Simulation summary

## amorphous InGaZnO4, O atom (neighbours Ga at 1.85 Å (which has 4 O), In at 2.09 Å (5 O), In at 2.23 Å (5 O); 2.83 Å from the defect) at an O vacancy (charge +2; the missing O was bonded to 3 In and 1 Ga; nearest metals In at 2.2 Å, Ga at 2.2 Å, In at 2.4 Å, In at 2.9 Å and Zn at 3.5 Å), 1 eV broadening, energy scale calibrated to ZnO's measured peak
r²SCAN with half a core hole results
remark: such values missed their lab check; a learned potential made the glass
oxygen K-edge XAS onset (0.25 Mb cross-section threshold): 531.68 eV
centroid energy of the O K-edge absorption spectrum between 528 and 548 eV: 538.51 eV
O K-edge XAS peak position (1st of 3 peaks): 533.5 eV
energy position of oxygen K-edge XANES peak 2 of 3: 537.1 eV
O K-edge XAS peak energy E_peak (3rd of 3): 539.1 eV

## amorphous indium gallium zinc oxide with an atomic ratio of In:Ga:Zn = 1:1:2, O atom (neighbours Ga at 1.88 Å (which has 4 O), In at 2.06 Å (5 O), In at 2.19 Å (6 O)), quenched structure 2, no defects, broadening of 1 eV, energy axis shifted so the ZnO peak matches experiment
r²SCAN with a full core hole results
remark: such values missed their lab check; a learned potential made the glass
oxygen K-edge XAS onset (0.25 Mb cross-section threshold): 531.99 eV
centroid energy of the O K-edge absorption spectrum between 528 and 548 eV: 538.09 eV
O K-edge XAS peak position (1st of 2 peaks): 534.0 eV
energy position of oxygen K-edge XANES peak 2 of 2: 537.0 eV

## amorphous In-Ga-Zn oxide (In:Ga:Zn = 10:1:1), O atom (of a hydroxyl; neighbours In at 2.08 Å (which has 5 O), In at 2.13 Å (6 O); H at 0.970 Å; 0.97 Å from the defect) at interstitial H (charge +1; as a hydroxyl; nearest metals In at 2.5 Å, In at 2.7 Å, Ga at 2.7 Å, In at 2.8 Å and In at 2.9 Å), 1 eV broadening, energy scale calibrated to ZnO's measured peak
r²SCAN with half a core hole results
remark: such values missed their lab check; a learned potential made the glass; includes a lasting rearrangement of the glass
oxygen K-edge XAS onset (0.25 Mb cross-section threshold): 533.55 eV
centroid energy of the O K-edge absorption spectrum between 528 and 548 eV: 540.23 eV
O K-edge XAS peak position (1st of 3 peaks): 535.2 eV
energy position of oxygen K-edge XANES peak 2 of 3: 540.3 eV
O K-edge XAS peak energy E_peak (3rd of 3): 547.2 eV

## a-InZnO (In:Zn = 1:1), O atom (neighbours Zn at 1.93 Å (which has 4 O), Zn at 1.94 Å (4 O), Zn at 1.97 Å (4 O)), quenched structure 1, no defects, broadening of 1 eV, energy axis shifted so the ZnO peak matches experiment
r²SCAN with half a core hole results
remark: such values missed their lab check; a learned potential made the glass
oxygen K-edge XAS onset (0.25 Mb cross-section threshold): 531.50 eV
centroid energy of the O K-edge absorption spectrum between 528 and 548 eV: 538.57 eV
O K-edge XAS peak position (1st of 3 peaks): 533.9 eV
energy position of oxygen K-edge XANES peak 2 of 3: 537.5 eV
O K-edge XAS peak energy E_peak (3rd of 3): 542.6 eV

## amorphous indium gallium zinc oxide with an atomic ratio of In:Ga:Zn = 4:2:3, mean spectrum of 8 random O atoms, quenched structure 3, no defects, broadening of 1 eV, energy axis shifted so the ZnO peak matches experiment
r²SCAN with half a core hole results
remark: such values missed their lab check; a learned potential made the glass
oxygen K-edge XAS onset (0.25 Mb cross-section threshold): 531.99 eV
centroid energy of the O K-edge absorption spectrum between 528 and 548 eV: 538.83 eV
O K-edge XAS peak position (1st of 2 peaks): 535.6 eV
energy position of oxygen K-edge XANES peak 2 of 2: 538.4 eV

## amorphous indium gallium zinc oxide with an atomic ratio of In:Ga:Zn = 3:1:1, mean spectrum of 8 random O atoms, quenched structure 4, no defects, broadening of 1 eV, energy axis shifted so the ZnO peak matches experiment
r²SCAN with a full core hole results
remark: such values missed their lab check; a learned potential made the glass
oxygen K-edge XAS onset (0.25 Mb cross-section threshold): 531.77 eV
centroid energy of the O K-edge absorption spectrum between 528 and 548 eV: 538.40 eV
O K-edge XAS peak position (1st of 2 peaks): 533.7 eV
energy position of oxygen K-edge XANES peak 2 of 2: 537.2 eV

## amorphous indium gallium zinc oxide with an atomic ratio of In:Ga:Zn = 5:1:6, O atom (neighbours Zn at 1.88 Å (which has 4 O), Zn at 2.00 Å (5 O), In at 2.13 Å (7 O), Zn at 2.32 Å (5 O)), quenched structure 1, no defects, broadening of 1 eV, energy axis shifted so the ZnO peak matches experiment
LAK with a full core hole on r²SCAN geometries results
remark: such values missed their lab check; a learned potential made the glass
oxygen K-edge XAS onset (0.25 Mb cross-section threshold): 531.61 eV
centroid energy of the O K-edge absorption spectrum between 528 and 548 eV: 538.53 eV
O K-edge XAS peak position (1st of 3 peaks): 533.5 eV
energy position of oxygen K-edge XANES peak 2 of 3: 539.2 eV
O K-edge XAS peak energy E_peak (3rd of 3): 542.0 eV

## amorphous indium gallium zinc oxide with an atomic ratio of In:Ga:Zn = 4:1:1, O atom (neighbours Ga at 1.81 Å (which has 4 O), In at 2.18 Å (6 O), In at 2.20 Å (5 O); 2.52 Å from the defect) at an O vacancy (charge +2; the missing O was bonded to 3 In and 1 Ga; nearest metals In at 2.2 Å, Ga at 2.2 Å, In at 2.4 Å, In at 2.7 Å and Zn at 3.0 Å), 1 eV broadening applied, energy calibrant: measured ZnO peak
LAK with a full core hole on r²SCAN geometries results
remark: such values missed their lab check; a learned potential made the glass; includes a lasting rearrangement of the glass
oxygen K-edge XAS onset (0.25 Mb cross-section threshold): 531.35 eV
centroid energy of the O K-edge absorption spectrum between 528 and 548 eV: 538.17 eV
O K-edge XAS peak position (1st of 3 peaks): 533.1 eV
energy position of oxygen K-edge XANES peak 2 of 3: 538.9 eV
O K-edge XAS peak energy E_peak (3rd of 3): 546.2 eV